Formula & Theory & Lattice parameter along the a axis [Å] & lab value \\
\hline
fcc Rh & r²SCAN & 3.8006 & a = 3.82 Å (fcc) \\